First-principles data

Formula	Space group	Case	Functional	Result	experimental value
AgPt	#187	-	DFT-r2SCAN	lowest optical-branch frequency at the BZ center (negative for an imaginary mode) 59.54 1/cm; e-ph resistivity at 300 K (I ∥ ab) 4.374 uOhm cm; 300 K lattice-scattering resistivity along c 4.553 uOhm cm; electron-phonon coupling parameter 0.234; mean free path of electrons at 300 K 23.39 nm	-
GaHfNi	#107	-	DFT-r2SCAN	ρ0λ within the basal plane 8.924 10⁻¹⁶ Ω m²; out-of-plane (c-axis) ρλ product 11.36 10⁻¹⁶ Ω m²	-
Ga4NP2Sb	#160	on the lattice of Ga4NP2As	DFT-HSE06	near-Fermi-level density of states (DOS, window half-width ≈ 0.2 eV) 0.071 states/eV per atom	-
CMo2NTa2	#44	-	DFT-r2SCAN	heat of formation -0.50 eV per atom	-
Cr2MnTi	#216	-	DFT-PBEsol	atomic volume 11.8 Å³/atom	-
ordered Pd5Mg0.5Zn0.5	#12	-	DFT-HSE06	near-Fermi-level density of states (DOS, window half-width ≈ 0.4 eV) 0.784 states/eV per atom	-
ordered In0.5Al0.5P	#156	-	DFT (LDA)	theoretical minimum direct band gap 1.576 eV	In0.5Al0.5P (alloy, F-43m): smallest direct gap 2.61 eV (film, 6e+17 carriers per cm³, p-type cladding layer in laser structure, photoreflectance)
ordered BaCa2PSb0.5As0.5	#107	-	DFT-HSE06	theoretical minimum direct band gap 2.513 eV	-
Ca5O6Sr	#12	-	HISS	theoretical electronic band gap 6.05 eV	-
Co4P4SeS3	R3	+1.2% biaxial strain in the (10-10) plane	DFT-PBEsol	lowest optical-branch frequency at the BZ center (negative for an imaginary mode) 176.9 1/cm; relative permittivity εr (electronic contribution, averaged over directions) 21.52; n∞ (orientational average) 4.639	-
AuCu2La	#160	-	DFT-PBEsol	atomic volume 19.6 Å³/atom	-
Au2InSn3	#115	-	MACE-MPA-0 (machine-learned potential)	stiffness matrix element C44 12.18 GPa; Poisson's ratio (Hill) 0.389; longitudinal sound velocity vl (polycrystalline) 3.044 km/s; isotropic aggregate VS 1.296 km/s; θD from the mean sound velocity 147.5 K	-